Crystal  Symmetry  Functional  Volume [Å^3/atom]
CoPt5  P4/mmm, #123  DFT (r2SCAN)  14.7